First-principles data

Compound; Case; Method; Remark; Harmonic vibrational frequency [1/cm]
α-cristobalite SiO2(101) with 4.9 single silanols per nm²; band of the bend of OH bonded to Hf and Si (one mode per cell) at the reacting site before the step O-HfBr3* + H → O-HfBr2* + HBr (earlier: HfBr4 binds at O-H and loses Br as HBr), 1.6 nm² cell; DFT-PBEsol; such values missed their lab check in r2SCAN+rVV10; 1161